First-principles data

When Na2SrCaCl6 (R3) is calculated with r²SCAN+rVV10, the electron effective mass m* is 0.44 m_e.